{"formula": "GaSnSb", "sg": "P63mc", "case": "(11-20) surface plane", "xc": "r²SCAN+rVV10", "surface energy [J/m²]": 0.66}
{"formula": "Pd2AuGaO5", "sg": "P-1", "xc": "r2SCAN", "density [g/cm³]": 7.97, "energy above competing phases [meV/atom]": 101, "cohesive energy [eV/atom]": 3.98}